Simulation summary

When Li3AlP2 (lithium aluminum phosphide) in Ibam is calculated with HSE, the average volume per atom is 16.4 Å^3/atom.